Computed values

| Compound | Symmetry | System | Method | Remark | Result |
|---|---|---|---|---|---|
| amorphous phase of In-Ga-Zn-O with 1:3:6 cation stoichiometry | - | O atom (bonded to 1 In, 1 Ga and 2 Zn; 2.71 Å from the defect) at interstitial H (charge -1; as H on metal; nearest metals Ga at 1.6 Å, Ga at 2.0 Å, Ga at 2.9 Å, In at 3.0 Å and Zn at 3.3 Å) | DFT-r2SCAN | such values missed their lab check; a learned potential made the glass; usually not the lowest form at this charge | C_Q (e²qQ/h) of ¹⁷O 2.78 MHz; η<sub>Q</sub> 0.80 |
| amorphous phase of In-Ga-Zn-O with 5:1:3 cation stoichiometry | - | O atom (bonded to 1 In and 3 Zn; 3.15 Å from the defect) at an O vacancy (charge 0; the missing O was bonded to 2 In and 2 Zn; nearest metals Zn at 1.5 Å, In at 1.9 Å, In at 2.0 Å, Zn at 2.9 Å and Zn at 3.5 Å) | LAK on r2SCAN geometries | such values missed their lab check; a learned potential made the glass; the structure isn't a minimum in HSE06 | C_Q (e²qQ/h) of ¹⁷O -0.90 MHz |
| low-density non-crystalline InGaZnO<sub>4</sub> (mass density 4.75 g/cm³) | - | Ga atom (neighbours O at 1.84, 1.87 and 1.88 Å; H at 1.61 Å; nearest metal Zn at 3.18 Å; 1.61 Å from the defect) at an O vacancy holding two H (charge 0; as two H on metals; the missing O was bonded to 2 In, 1 Ga and 1 Zn; nearest metals In at 2.0 Å, Ga at 2.3 Å, Zn at 2.6 Å, In at 2.6 Å and Zn at 3.5 Å) | HSE06 ΔSCF on r2SCAN geometries | not checked against measurements; a learned potential made the glass; includes a lasting rearrangement of the glass | Ga 2p binding energy relative to the average for gallium in the defect-free film 0.20 eV |
| BN | #194 | layered hexagonal structure, in tension along [2-1-10], other stresses relaxed | HSE06 on r2SCAN+rVV10 geometries | the same calculation in r2SCAN+rVV10 missed its lab check; in r2SCAN+rVV10 an instability sets in before the peak | theoretical tensile strength evaluated at the r2SCAN+rVV10 peak strain 124.4 GPa |
| CH<sub>3</sub> on C<sub>2</sub>H<sub>5</sub>/Ru(0001) at a precoverage of 5.9 C<sub>2</sub>H<sub>5</sub>/nm² | - | 1.02 nm² cell | rev-vdW-DF2 | - | net Bader charge of the adsorbate -0.29 e; Δφ on adsorption 0.14 eV; highest-frequency harmonic mode of the adsorbate 3011 cm^-1 |
| pre-reaction complex of the gas-phase ligand exchange TaH<sub>3</sub>F<sub>2</sub> + BH<sub>3</sub> → TaH<sub>4</sub>F + BH<sub>2</sub>F | - | singlet | ωB97X-D3(BJ) | - | ΔS(298 K, 1 bar) relative to separated reactants -158.6 J/(mol K); Ta···B separation in the additional bonding contact between the reactants 2.23 angstrom; MBO of the extra Ta–B bond between the two reactants 0.62; Ta···H separation in the additional bonding contact between the reactants 2.03 angstrom; MBO of the extra Ta–H bond between the two reactants 0.32; H···B separation in the additional bonding contact between the reactants 1.26 angstrom |
| bare (110)-oriented tantalum surface | - | surface Ta atom (bonded to H and 10 Ta, and to Br of the adsorbate; 0.1 Å above the adsorbate-free surface's top heavy atom) beside reacted HBr (split into Br (on Ta) and H (on Ta)), coverage 0.81 per nm² | r2SCAN on r2SCAN+rVV10 geometries | other products may be lower | Bader charge on Ta in the ground state 0.26 e; Bader charge on Ta in the core-hole state, including the charge of the hole -0.43 e |
| bare Ge(111), with adatoms and rest atoms (2×2) | - | etch step F2(g) → 2 F (each on 1 Ge) (F2 breaking its F-F bond), 1.66 nm² cell | HSE06-D3(BJ)//r2SCAN+rVV10 | not checked against measurements | reaction energy from separated reactants to product -7.14 eV |
| O vacancy near the amorphous Al<sub>2</sub>O<sub>3</sub>/amorphous InGa<sub>3</sub>Zn<sub>2</sub>O<sub>8</sub> interface | - | 2.0 Å into the amorphous Al2O3 from interface 1 | TASK | one site in one model; one charge is only metastable; the defect moves or rebonds away from this site; an unsure charge correction; a lower structure may be missing; the same calculation in HSE06 missed its lab check | (+2/+1) charge transition level above the a-InGa<sub>3</sub>Zn<sub>2</sub>O<sub>8</sub> VBM 3.90 eV; (+2/0) charge transition level above the a-InGa<sub>3</sub>Zn<sub>2</sub>O<sub>8</sub> VBM 2.84 eV |
| aminated (001)-oriented monoclinic HfO<sub>2</sub> with surface densities of 3.8 nm⁻² for bridging NH<sub>2</sub> and 3.8 nm⁻² for bridging OH | - | O atom (bonded to C, and to Hf of the surface; accepting an H bond from O) of intact adsorbed hexafluoroacetylacetone (enol), coverage 0.95 per nm² | PBEsol ΔSCF on r2SCAN+rVV10 geometries | not checked against measurements; the surface is metastable, as it has a lower form; at best metastable, as a reacted form is lower; a bond of the surface opens | O 1s binding energy shift with respect to O bonded to C in Hhfac vapor -3.44 eV |
| clean Nb(110) surface after uptake of 3.3 S atoms/nm² | - | 0.92 nm² cell | r2SCAN+rVV10 | this method missed its lab check on level shifts | work function (WF) 4.95 eV; work function shift with respect to the unmodified surface 0.26 eV |
| Cr-segregated Ru(0001)/TaN(0001) coincidence interface, with TaN in the WC prototype and Ta-terminated | - | one solute atom per 1.01 nm², matched at 16:13 surface cells, rotated by 13.9°, TaN strained by 2.2% and 2.2% | DFT-PBEsol | not checked against measurements; an idealized interface, with no sites tried inside the TaN | solute binding energy at the most stable site relative to a substitutional site in bulk Ru, negative if bound -0.07 eV |
| cubic Y2O3 | Ia-3 | Ge on Y's site, on the Y site with 6 O neighbours at a mean 2.28 Å, net spin 1 μB at charge 0 and 0 μB at charge -1 | r2SCAN + one-dimensional multiphonon theory with HSE06 coupling | one charge is never the lowest (negative U); one vibration describes it poorly; such values missed their lab check badly, and real capture can be far faster | direct NMP electron capture cross section, 300 K, charge state 0 2.7e-17 cm² |
| an N dangling bond (backed by two Si) with S in place of the N near the interface of Si3N4 on Si(001) | - | 4.1 Å into the amorphous Si3N4 from interface 2 | DFT-r2SCAN | one site in one model; shallow levels aren't counted | single stable charge state over the full range of E<sub>F</sub> in the Si gap 0.00 e |
| SiCl4 adsorbed on Ni/Si-terminated NiSi(111) precovered with 1.3 iPr-amd per nm² | - | 1.54 nm² cell, iPr-amd: N,N'-diisopropylacetamidinate | rev-vdW-DF2 | - | longest Cl-Si bond length in the adsorbate 2.04 angstrom |
| tetragonal (P42/nmc) HfO2 with Si on 6.25% of the cation sites and Sn on 6.25% of the cation sites | - | stress-free, one quasi-random Hf28Si2Sn2O64 cell | DFT-HSE06 | not checked against measurements; the tetragonal cell is distorted, and is tetragonal only on average | orientationally averaged ε<sub>∞</sub> 4.27 |
| pristine Si(100) in the p(2×2) asymmetric-dimer structure | - | band of the Hf-Cl stretch of Cl bonded to Hf (mixed with the motion of the slab's own bonds; the lower in wavenumber of 2 such; 2 modes per cell) at the reacting site after the step HfCl4 → HfCl3* + Cl*, 1.2 nm² cell | rev-vdW-DF2 | the product may have lower forms | average length of the stretching bonds 2.370 angstrom |
| HfZrO4 | Pc | Al on Zr's site next to a vacancy of O, polar orthorhombic phase, Hf and Zr in alternate (001) planes, charge 0, spin 1/2, on the O site with 2 Hf and 2 Zr at a mean 2.19 Å, about C1 symmetry, nucleus: Hf with 6 O at 2.03 to 2.25 Å, 3.44 Å from the atom with the most spin | r2SCAN on HSE06 geometries | hardly checked against measurements for such a metal; the isotropic part lacks core polarization | A<sub>iso</sub>(¹⁷⁷Hf) 12.1 MHz; axial part (A∥ − A<sub>iso</sub>)/2 of the ¹⁷⁷Hf hyperfine tensor 5.83 MHz |
| Sb diffusion along the Σ5 (210)[001] symmetric tilt grain boundary in fcc Rh | - | - | DFT-r2SCAN | this method missed its lab check | E<sub>seg</sub> relative to the most stable bulk Rh site (negative = bound) -0.76 eV |
| bare 4H-polytype SiC(11-20) | - | B atom (in BCl2; bonded to 2 Cl, and to C of the surface) of reacted BCl3 (split into BCl2 (on C and Si) and Cl (on Si)), coverage 0.93 per nm² | PBEsol ΔSCF on r2SCAN+rVV10 geometries | not checked against measurements; other products may be lower; less sure, as electrons probably drifted into a level that the hole pulls down | XPS chemical shift of B 1s vs. B bonded to 3 Cl in BCl<sub>3</sub>(g) -3.02 eV |
| zinc-blende AlAs | - | O–Si complex (O<sub>As</sub>–Si<sub>Al</sub>), in its lowest form at each charge | DFT-HSE06 | it may have changed its form; not checked against measurements | change in defect formation energy at -2% biaxial strain in the (001) plane, most favorable orientation, charge state 0 -423 meV |
| α-SiO<sub>2</sub>(0001) (quartz) bearing 9.7 geminal Si-OH groups per nm² | - | ordered monolayer of the aminosilane C11H19NSi (O-H* + R-SiMe2(NMe2) → O-SiMe2R* + HNMe2, R = benzyl), 2.44 molecules per nm², 2 per cell | BEEF-vdW on rev-vdW-DF2 geometries | this kind of calculation missed its lab check; such changes were mostly too negative | vacuum level shift ΔE<sub>vac</sub> on coating, excluding band bending -0.70 eV |
| (100)-oriented molybdenum with 5.1 × 10¹⁴ sulfur atoms/cm² added to its bare surface | - | recoil ejection of Mo from the surface, kick along the outward normal to the Mo atom, which has 9 Mo-Mo and 2 Mo-S bonds to the surface and lies 1.06 Å below the highest atom, 0.79 nm² cell at 0 K | r2SCAN molecular dynamics | this method missed its lab check on differences between elements' cohesive energies | critical recoil energy 7.38 eV; threshold recoil energy / frozen-atom removal energy 1.15 |
| the gas-phase dissociative ionization e⁻ + YCl3(OMe2) → YCl2(OMe2)⁺ + Cl + 2 e⁻ | - | - | CCSD(T)//ωB97X-D3(BJ) | not checked against measurements | thermochemical threshold at 0 K 11.09 eV |
| V_O near the interface of SiO<sub>2</sub> on Si<sub>0.5</sub>Ge<sub>0.5</sub>(001), Si<sub>0.5</sub>Ge<sub>0.5</sub> lattice-matched in plane to Si | - | 5.7 Å into the amorphous SiO2 from interface 1, total charge 0, reaction: Si-Si + HF → Si-F + H-Si | RPBE | one path at one site in one model; the reactants have a lower arrangement; not checked against measurements | forward activation energy 1.30 eV; E<sub>FS</sub> − E<sub>IS</sub> -1.73 eV |
| OH⁻-induced splitting of In(OH)<sub>2</sub>(H<sub>2</sub>O)-OIn(OH)<sub>2</sub>(H<sub>2</sub>O) (In<sub>2</sub>O<sub>3</sub> model cluster) at its In–O bond under aqueous conditions | - | 3 further explicit waters, etchant at 1 mol/L, hydrolysis | ωB97M-V/SMD//B3LYP-D4 | this method missed its lab check; the metal has fewer neighbors than in many solids, so may react far more easily than its film; the metal may hold too few waters; ωB97M-V's barriers on metals are below measured ones; forms with a further bridge, which can be much lower, were left out | contribution of the gas-phase electronic energy to Δ‡G at T = 25 °C 0.2 kJ/mol; contribution of implicit solvation to the free energy of activation at 25 °C 34.7 kJ/mol; contribution of the zero-point energy change to the free energy of activation at 25 °C -0.8 kJ/mol; finite-temperature enthalpy correction to the Gibbs free energy barrier (without ZPVE) at 25 °C -1.2 kJ/mol; entropy term (-TΔS) of the free energy barrier at 25 °C -0.2 kJ/mol |
| a-GaZnO (Ga:Zn = 1:2) | - | Zn atom (bonded to 4 O at 1.93 to 2.08 Å), defect-free, quenched sample 6 | HSE06 on r2SCAN geometries | such values missed their lab check; a learned potential made the glass | zinc-67 quadrupolar coupling C_Q 24.9 MHz |
| an O vacancy near the interface of SiO2 on the polar faces of Al0.25Ga0.75N | - | 3.0 Å into the amorphous SiO2 from interface 1, the metal face, (0001), of Al0.25Ga0.75N against SiO2, total charge 0, reaction: Si-Si + H2O → Si-OH + H-Si | DFT-HSE06 | one path at one site in one model; may include a change elsewhere in the stack; more than one step, with one saddle converged; not checked against measurements | reverse barrier 2.80 eV |
| oxygen substituting for carbon with added hydrogen close to the interface of SiO<sub>2</sub> with the (0001) and (000-1) faces of 4H-SiC | - | 4.2 Å into the 4H-SiC from interface 1, the Si face, (0001), of 4H-SiC against SiO2 | HISS | one site in one model; the same calculation in HSE06 missed its lab check | +3/+1 trap level above the valence band edge of 4H-SiC 0.37 eV; +1/0 trap level above the valence band edge of 4H-SiC 3.24 eV; 0/-1 trap level above the valence band edge of 4H-SiC 3.32 eV |
| amorphous phase of In-Ga-Zn-O with 1:1:2 cation stoichiometry | - | Zn atom (bonded to 4 O at 1.91 to 2.03 Å), defect-free, quenched sample 7 | HSE06 on r2SCAN geometries | such values missed their lab check; a learned potential made the glass | zinc-67 quadrupolar coupling C_Q 35.1 MHz |
| gaseous IrH(CO)2 | - | name: dicarbonylhydridoiridium | G0W0@ωB97X-D3(BJ)//ωB97X-D3(BJ) | not checked against measurements | binding energy of occupied level 1, counted from the highest, with levels of like energy grouped 8.3 eV; binding energy of occupied level 2, counted from the highest, with levels of like energy grouped 8.8 eV; binding energy of occupied level 3, counted from the highest, with levels of like energy grouped 9.2 eV; binding energy of occupied level 4, counted from the highest, with levels of like energy grouped 10.1 eV; binding energy of occupied level 5, counted from the highest, with levels of like energy grouped 13.1 eV; binding energy of occupied level 6, counted from the highest, with levels of like energy grouped 14.9 eV |
| interstitial H in amorphous In-Ga-Zn oxide (In:Ga:Zn = 2:3:1) | - | Fermi level at the conduction band minimum, against ½H2 | DFT-HSE06 | a learned potential made the glass; the activation energy is too high, to judge by measurements | spread (σ) between samples of the lowest formation energy plus long-range migration barrier, charge +1 0.11 eV |